Computed values

Sr2FeRuO6 (Fm-3m) / r2SCAN+U shifted to the HSE06 gap / direct-transition absorption coefficient α(589 nm) 0.00 per μm / photovoltaic efficiency limit of a 0.5 μm film from direct optical transitions 8.3 %